Calculated properties

Calculations on SrAu2Ga2Sn in P-3m1 with PET-OMat-S (machine-learned potential) yield a Voigt–Reuss–Hill shear modulus of 14.80 GPa, an aggregate Young's modulus Y (VRH) of 40.45 GPa, an elastic modulus C<sub>11</sub> of 92.66 GPa, an elastic modulus C<sub>12</sub> of 59.44 GPa, an elastic modulus C<sub>13</sub> of 38.12 GPa and an elastic modulus C<sub>33</sub> of 47.09 GPa. Calculations on monoclinic InSiTe<sub>3</sub> in C2/m with DFT (LDA) yield a calculated E<sub>gap</sub> of 0.49 eV. With BEEF-vdW, we obtain for rhombohedral Co-Ni-Au-Ga compound Co<sub>2</sub>NiAu<sub>6</sub>Ga<sub>6</sub> in R3 (remark: doubtful: it includes the strain energy of another functional's geometry) an enthalpy of mixing ΔH<sub>mix</sub> from the P3m1 end members CoAu<sub>2</sub>Ga<sub>2</sub> and NiAu<sub>2</sub>Ga<sub>2</sub> of 12.81 meV atom⁻¹. Calculations on the (110) surface of Fe5Co3PdNi in P4mm (7.6 Å film) with DFT (PBEsol) yield a work function of 4.85 eV. With MACE-MPA-0 (machine-learned potential), we obtain for the (11-20) face of rhombohedral In<sub>5</sub>As<sub>2</sub>Sb<sub>3</sub> in R-3m (4.1 Å thick) a surface energy σ of 0.21 J/m². With DFT (PBEsol), we obtain for hexagonal U<sub>2</sub>Ni<sub>12</sub>P<sub>7</sub> (uranium nickel phosphide) in P-6 (remark: doubtful) a degree of spin polarisation around E<sub>F</sub> of 27.99 %. Calculations on hexagonal LaRhP (lanthanum rhodium phosphide) in P6<sub>3</sub>/mmc with DFT (PBEsol) yield a ΔE<sub>f</sub> of -1.26 eV atom⁻¹. Calculations on the (001) surface of La2CrO6 in C2/c (12.0 Å film) with hybrid DFT (HSE06) yield a CBM depth below vacuum of 2.68 eV. With DFT (r2SCAN), we obtain for ZrTi2V3C6 in C2/m a unit-cell parameter a of 15.79 angstrom, a b-axis length of 3.041 angstrom and a unit cell dimension c of 5.279 angstrom. Calculations on the (100) face of tetragonal Sc<sub>4</sub>TiN<sub>4</sub> (scandium titanium nitride) in I4/m (7.0 Å thick) with HISS yield a work function of 2.00 eV. With DFT (PBEsol), we obtain for the Ba<sub>La</sub> defect (13-fold site) in tetragonal Mg-La-Y compound Mg<sub>3</sub>La<sub>4</sub>Y in P4/mmm (1 out of 16) a substitution energy E<sub>sub</sub> of 0.45 eV. Calculations on Cd2Sn2Bi3Sb in C2 with DFT (r2SCAN) yield a density of states within about 0.4 eV of the Fermi energy of 0.092 states/eV per atom and an enthalpy of mixing ΔH<sub>mix</sub> from the I-42d end members CdSnBi<sub>2</sub> and CdSnSb<sub>2</sub> of -0.450 meV atom⁻¹. Calculations on a (001) thin film of Fe-Pd-Ni compound Fe<sub>2</sub>PdNi<sub>6</sub> (thickness: approx. 7 Å, indexing: ordered cell) with DFT (r2SCAN) yield a total magnetic moment per atom of 1.22 Bohr magnetons per atom. Calculations on the (110) face of tetragonal KIn<sub>2</sub>ClBr<sub>2</sub> in I4/mmm (12.9 Å thick) with optB86b-vdW yield a CBM depth below vacuum of 2.61 eV. Calculations on the v<sub>Te</sub><sup>×</sup> defect in rhombohedral Na<sub>2</sub>SiTeO<sub>6</sub> in R3 (40 atoms per supercell) with DFT (PBEsol) (remark: doubtful: two programs disagree under PBEsol) yield a net spin magnetic moment per cell of 6 μ_B. Calculations on the (11-20) face of trigonal In-Sn-Bi compound InSnBi in P3m1 (8.5 Å thick) with DFT (r2SCAN) yield a surface energy σ of 0.21 J/m². With DFT (r2SCAN), we obtain for Mg4NiPtS8 in C2/m a mass density of 3.721 g/cm^3, a mean nearest-neighbour (NN) spacing of 2.372 angstrom, a unit-cell parameter a of 12.68 angstrom, a b-axis length of 7.111 angstrom, a unit cell dimension c of 7.297 angstrom and a conventional unit-cell parameter β of 124.5 degrees. Calculations on a (100) film of AuCu2In4 (about 11 Å thick (on the ordered crystal's own axes), with Sn for the outermost In) with DFT (PBEsol) yield a density of states within about 0.2 eV of the Fermi energy of 0.419 states/eV per atom. Calculations on the (010) face of rhombohedral Cd<sub>4</sub>HgSe<sub>2</sub>Te<sub>3</sub> in R3m (9.0 Å thick) with Stillinger-Weber (force field) yield a surface energy σ of 0.59 J/m². Calculations on a 2D slab of monoclinic HfPtS<sub>3</sub>Se in Pm (1 monolayer) with r2SCAN+D3(BJ) yield an energy of cleavage of 0.37 J/m². With DFT (PBEsol), we obtain for the Si<sub>Ga</sub> defect (site 3 of 3) in monoclinic ScCu<sub>4</sub>Ga<sub>3</sub>O<sub>8</sub> (scandium copper gallium oxide) in P2/m (1 out of 6) a substitution energy E<sub>sub</sub> of -0.22 eV. With AM05, we obtain for tetragonal La<sub>2</sub>FeZnC (lanthanum iron zinc carbide) in P4/mmm a density of states within about 0.4 eV of the Fermi energy of 0.754 states/eV per atom. With hybrid DFT (HSE06), we obtain for rhombohedral MnNiSe<sub>3</sub> (manganese nickel selenide) in R-3 (remark: not the ground state; doubtful) a total magnetic moment per atom of 0.43 Bohr magnetons per atom. Calculations on the S<sub>Se</sub><sup>×</sup> defect (next to 3 Hg and 1 Zn) in trigonal HgZn<sub>2</sub>SSe<sub>2</sub> in P3m1 (24 atoms per supercell) with vdW-DF3-opt2 yield a calculated occupied-unoccupied gap of 0.061 eV. Calculations on the (100) face of tetragonal ScZrTe (scandium zirconium telluride) in P4/nmm (12.2 Å thick) with r2SCAN+SOC yield a density of states within about 0.2 eV of the Fermi energy of 0.774 states/eV per atom. With MS2, we obtain for a 2D slab of tetragonal ThNI in P4/nmm (3L) a VBM depth below vacuum of 6.10 eV. With HISS, we obtain for the (110) surface of La3Cu2Zn in P4/mmm (7.7 Å film) a work function of 2.95 eV. Calculations on a (100) film of CaRuP (about 12 Å thick (on the ordered crystal's own axes), with Mg for the outermost Ca) with DFT (r2SCAN) yield a work function of 4.11 eV. Calculations on tetragonal Na<sub>2</sub>GaBO<sub>4</sub> in I-4 with DFT (PBEsol) yield a mean clamped-ion dielectric constant of 3.005, a n<sub>avg</sub> (long-wavelength limit, mean over directions) of 1.733 and a n<sub>e</sub> − n<sub>o</sub> of 0.010. With r2SCAN+D3(BJ), we obtain for the v<sub>Pt</sub><sup>×</sup> defect (site 1 of 2) in trigonal TiPt<sub>4</sub>Se<sub>10</sub> (titanium platinum selenide) in P-3m1 (45 atoms per supercell) a density of states within about 0.4 eV of the Fermi energy of 0.344 states/eV per atom. Calculations on the Fe<sub>Ni</sub> defect in cubic Rb<sub>2</sub>CdNiF<sub>6</sub> (rubidium cadmium nickel fluoride) in Fm-3m (1 out of 4) with DFT (r2SCAN) (remark: not the ground state) yield a unit-cell parameter a of 8.491 angstrom, a mean dopant–neighbour distance over the 6 closest atoms of 2.035 angstrom and a relative change in volume per atom of 1.016 %. With Stillinger-Weber (force field), we obtain for orthorhombic Cd<sub>2</sub>HgTe<sub>3</sub> (cadmium mercury telluride) in Cmc2<sub>1</sub> a bulk modulus of 43 GPa.